Calculated properties

a Si vacancy near the interface of SiO2 on Si0.75Ge0.25(001) strained to Si, 5.0 Å into the Si0.75Ge0.25 from interface 1, at a site bonded to 1 Ge + 3 Si, Fermi level at the VBM of Si0.75Ge0.25, against Si by HSE (remark: one site in one model; a nearby site is lower; a lower state of another sort isn't counted; not converged with the cell's size; not checked against measurements) => ΔE_f, charge state 0 3.52 eV
4H-SiC in #186, pair made of a B-on-Si substitution and a Mg-on-Si substitution, 4H polytype, charge -2, spin 1/2, on the quasi-cubic site of Si and the quasi-cubic site of Si, about C1 symmetry, nucleus: Si with 4 C at 1.87 to 1.90 Å, 4.36 Å from the atom with the most spin by PBEsol on HSE06 geometries => site spin magnetisation (Voronoi-cell integration) 0.013 electrons
amorphous In-Ga-Zn oxide (In:Ga:Zn = 1:1:2), Zn atom (bonded to 4 O; 3.42 Å from the defect) at an O vacancy holding one H (charge +1; as H on metal; the missing O was bonded to 1 Ga and 2 Zn; nearest metals Ga at 1.9 Å, Zn at 1.9 Å, Zn at 2.5 Å, Ga at 3.3 Å and Zn at 3.4 Å) by LAK on r2SCAN geometries (remark: such values missed their lab check; a learned potential made the glass; the sign means little, as η is near 1) => ⁶⁷Zn C_Q -11.4 MHz
substitutional hydrogen on an oxygen site, H_O, in amorphous indium tin zinc oxide (In:Sn:Zn = 1:1:1) by r²SCAN (remark: a learned potential made the glass; not checked against measurements; the RPA puts such levels lower in energy; some of its traps are shallow in r2SCAN, and may ionise in a larger cell; at some sites another trap is over 1 eV lower) => standard deviation among sites of the thermodynamic charge transition level (+1/-1) 0.40 eV, standard deviation among sites of the charge-state transition level (+1/-1), after any energetically downhill hop in either charge state 0.30 eV
ceria (CeO2) in #225, Be-on-Ce substitution by r2SCAN with HSE06 band edges (remark: r2SCAN misplaces the host's 4f levels; a charge may not be stable; the host's gap may be too narrow; the carriers probably lie mostly on the host's atoms) => trap level E_t − E_v (4+/3+) 0.81 eV, trap depth E_c − E_t (4+/3+) 2.81 eV, trap level E_t − E_v (3+/2+) 0.92 eV, trap depth E_c − E_t (3+/2+) 2.71 eV
Si vacancy near the interface of Al2O3 on the (0001) face of 4H-SiC, 0.8 Å into the 4H-SiC from interface 1, the Si face, (0001), of 4H-SiC against Al2O3, at a site bonded to 3 C + 1 O by HISS (remark: one site in one model; a metastable level in HSE06; the defect moves or rebonds away from this site; not converged with the cell's size; the same calculation in HSE06 missed its lab check) => thermodynamic charge-state transition energy (-3/-4) measured from the valence band top of 4H-SiC 1.53 eV
wurtzite AlN in #186, pair made of a Ca-on-Al substitution and a Hf-on-Al substitution, in its lowest form at each charge by DD-r2SCAN (remark: not checked against measurements) => lowest of the three principal elastic dipole components, charge +1, Fermi level pinned to the VBM (positive = lattice dilation) 25.0 eV, second-largest principal value of the elastic dipole tensor P_ij at q = +1 with the Fermi level at the valence band edge (positive sign for expansion) 26.7 eV, largest principal value of the elastic dipole tensor in charge state +1 with the Fermi level at the VBM (positive for lattice expansion) 29.6 eV
a-In–Ga–Zn–O with cation ratio In:Ga:Zn = 2:1:2, O atom (bonded to 1 In, 1 Ga and 2 Zn; 3.09 Å from the defect) at an O vacancy holding one H (charge -1; as H on metal; the missing O was bonded to 2 In and 1 Ga; nearest metals Ga at 1.6 Å, In at 1.6 Å, In at 2.8 Å, Ga at 3.2 Å and Zn at 3.5 Å) by r²SCAN (remark: not checked against measurements; a learned potential made the glass; it may ionize in a larger cell; metals trap two of the electrons, and in HSE06 such forms are almost never as stable as charge +1; without the cell's charged background, about 0.2 eV higher per unit of positive charge; with the core hole its sign may differ) => initial-state contribution to the O 1s binding energy shift from the average over O atoms in the defect-free film 0.36 eV, defect-induced initial-state shift in the O 1s binding energy of the same atom -0.12 eV
α-cristobalite SiO2(101) with 4.9 single silanols per nm², Ta atom (bonded to 5 O, and to O of the surface) of intact adsorbed Ta(OMe)5, coverage 0.61 per nm² by HSE06 ΔSCF on r2SCAN+rVV10 geometries (remark: not checked against measurements; less sure for a transition metal in a compound) => core-level Ta 4f7/2 binding-energy shift (relative to Ta bonded to 5 O in gaseous Ta(OMe)5) -0.01 eV
aqueous conversion of [Fe(C3H4N2)2(OH)(H2O)3]²⁺ (octahedral, sextet, ligand bound by 2 ring N, protonated at ring N ×2) to [Fe(C3H4N2)2(OH)(H2O)2]²⁺ (trigonal bipyramidal, sextet, ligand bound by 2 ring N, protonated at ring N ×2), balanced by liquid water; ligand, in any protonation state: imidazole by r2SCAN-D4/SMD//B3LYP-D4 with no outer waters (remark: not checked against measurements) => change in standard Gibbs free energy at 25 °C 15.6 kJ mol⁻¹
the reaction CpH* → (Cp)* + H* on Pt(111) by r2SCAN+rVV10//rev-vdW-DF2 (remark: the same calculation in rev-vdW-DF2 missed its lab check) => activation energy from the adsorbed reactant 0.79 eV, transition-state energy referenced to the vapour-phase reactant -2.03 eV
amorphous InGaZnO4 of low density (5.24 g/cm³), O atom (neighbours Zn at 1.90 Å (which has 4 O), Zn at 2.02 Å (4 O), In at 2.21 Å (5 O), In at 2.56 Å (6 O)), defect-free, quenched sample 7, rearranged to a lower form, 1 eV broadening, energy scale calibrated to ZnO's measured peak by r2SCAN with a full core hole (remark: not checked against measurements; a learned potential made the glass) => O K-edge XANES peak height (absolute cross section, peak 1 of 2) 1.07 Mb, absolute height of the 2nd of 2 peaks in the oxygen K-edge absorption spectrum 0.78 Mb
zinc-blende GaAs in F-43m, interstitial Fe, neutral, 2 unpaired electrons by HSE06 (partly with r2SCAN force constants) + T-matrix (remark: not checked against measurements; leaves out scattering by the defect's spin or reorientation) => lowest frequency of resonant phonon scattering, identified from phase shifts, sharp or broad 3.6 THz
amorphous In-Ga oxide (In:Ga = 2:1), H atom (of a hydroxyl; nearest O at 0.973 and 2.42 Å; its O has In at 2.21 Å (which has 6 O), In at 2.27 Å (5 O), In at 2.33 Å (5 O)) at interstitial H (charge -1; as a hydroxyl; nearest metals In at 2.6 Å, In at 2.6 Å, In at 2.8 Å, In at 2.9 Å and In at 3.3 Å) by HSE06 on r2SCAN geometries (remark: such values missed their lab check, which had only other elements; a learned potential made the glass; metals trap two of the electrons, and in HSE06 such forms are almost never as stable as charge +1) => C_Q (e²qQ/h) of ²H 0.279 MHz, electric field gradient asymmetry parameter 0.04
a-In–Ga–Zn–O with cation ratio In:Ga:Zn = 3:2:1, O atom (bonded to 2 In and 1 Ga; 3.77 Å from the defect) at interstitial H (charge +1; as a hydroxyl; nearest metals Ga at 2.5 Å, In at 2.7 Å, Zn at 2.8 Å, Ga at 3.1 Å and In at 3.1 Å) by r²SCAN (remark: such values missed their lab check; a learned potential made the glass; includes a lasting rearrangement of the glass) => ¹⁷O QCC (C_Q) -3.64 MHz, electric field gradient asymmetry parameter 0.79
polar orthorhombic (Pca21) Hf0.5Zr0.5O2 with Sc on 12.5% of the cation sites and Mo on 6.25% of the cation sites, stress-free, one quasi-random Hf13Zr13Sc4Mo2O64 cell, lowest unconstrained path found for polarization reversal in 32 formula units by r2SCAN+rVV10 (remark: not checked against measurements) => switching barrier E_b 26.4 meV per formula unit
hexagonal TaN in #187, rhodium impurity atoms dissolved, rich limits set by the pure elements or spontaneous vacancies, ignoring other compounds by PBEsol on r2SCAN geometries (remark: not checked against measurements) => activation energy for interstitial diffusion at equilibrium under Ta-rich conditions, referenced to the most stable site 9.74 eV, activation energy for interstitial diffusion at equilibrium under N-rich conditions, referenced to the most stable site 12.41 eV
Si(110), with one H on each top Si atom, etch step (*Si)(*SiH)2SiH + Br(g) → (*Si)(*SiH)2Si• + HBr(g) (Br• taking H), 1.25 nm² cell by RPBE//r2SCAN+rVV10 (remark: r2SCAN+rVV10 missed its lab check on barriers; no saddle was found; semilocal DFT tends to lower or remove radicals' barriers) => overall E_a (max. rise from any state to a later one, incl. desorption) 0.04 eV
a stack of α-In2Se3 (fourfold side down), α-In2Se3 (fourfold side down) and α-In2Se3 (fourfold side up) (bottom to top) in AbBcA CbBaC AcBbA stacking, sites lettered from the bottom, anions in capitals by optB86b-vdW (remark: not checked against measurements; rough, as the gap is nearly or fully closed; sensitive to the choice of valence shells) => interlayer binding energy per interface 19.71 meV/Å^2
a-GaZnO (Ga:Zn = 5:1), O atom (neighbours Ga at 1.77 Å (which has 4 O), Ga at 1.78 Å (4 O); 2.84 Å from the defect) at an O vacancy (charge +2; the missing O was bonded to 3 Ga; nearest metals Ga at 2.2 Å, Ga at 2.4 Å, Ga at 2.5 Å, Ga at 2.5 Å and Ga at 2.8 Å) by r²SCAN (remark: not checked against measurements; a learned potential made the glass; includes a lasting rearrangement of the glass; without the cell's charged background, about 0.2 eV higher per unit of positive charge; with the core hole its sign may differ) => initial-state contribution to the O 1s binding energy shift from the average over O atoms in the defect-free film -0.61 eV, defect-induced initial-state shift in the O 1s binding energy of the same atom -1.15 eV
Hf0.5Zr0.5O2/SiO2/(001) Si heterostructure, Hf atom (bonded to 5 O at 1.98 to 2.48 Å; 1.9 Å from the defect's centre; 0.8 Å into the amorphous SiO2 from the SiO2/Hf0.5Zr0.5O2 interface nearest the channel's lower face) at an O vacancy (charge 0; 0.1 Å into the amorphous SiO2 from the SiO2/Hf0.5Zr0.5O2 interface nearest the channel's lower face) in a stack by r2SCAN ΔSCF on HSE06 geometries (remark: atoms' shifts narrowly missed their lab check; one small model of the interface; a final state kept from drawing electrons into an empty level; the frozen core made Hf's shifts 21% too large in test molecules; includes this model's interface dipole) => Hf 4f BE shift (reference: mean peak position inside the amorphous Hf0.5Zr0.5O2, defect absent) -0.57 eV
bare monoclinic HfO2(001), C atom (bonded to 3 H and Si; one of 3 alike) of intact adsorbed SiMe3Cl, coverage 0.95 per nm² by r2SCAN ΔSCF on r2SCAN+rVV10 geometries (remark: not checked against measurements; the surface is metastable, as it has a lower form; at best metastable, as a reacted form is lower; a bond of the surface opens) => C 1s core-level shift with respect to C bound to 3 H and Si in gaseous trimethylchlorosilane 0.22 eV, initial-state C 1s binding energy shift vs. C bonded to 3 H and Si in gas-phase SiMe3Cl 1.15 eV, ΔE_FS, final-state part of the C 1s CLS referenced to C bound to 3 H and Si in gaseous (CH3)3SiCl -0.93 eV
thermal ALD of Mo5Si3 on Si-terminated Mo5Si3(110) using MoBr4 and then SiH3Cl, doses: 10 Pa for 2 s then 100 Pa for 10 s, with 5 s purges by a mean-field microkinetic model on optB88-vdW//rev-vdW-DF2 (worse than guessing on published processes) (remark: this model missed its lab check; growth from the precursor alone may be false; some by-products' volatility is assumed; no growth of Mo5Si3; that may be false, as this functional puts deposition too far uphill; the outcome rests on a by-product's vapour pressure, which is very unsure) => net number of Mo atoms deposited per unit area per cycle at 400 °C 0.11 atoms/nm², net number of Si atoms deposited per unit area per cycle at 400 °C 0.21 atoms/nm²
gas-phase reaction Hf(NMe2)(OMe)3 → Hf(OMe)3 + NMe2 by a collision-limit estimate on ωB97M(2)//PBE0-D3(BJ) (remark: not checked against measurements) => upper bound on log10(k∞/s⁻¹) at 200 °C -22.1, upper bound on log10(k∞/s⁻¹) at 300 °C -14.9, upper bound on log10(k∞/s⁻¹) at 400 °C -9.8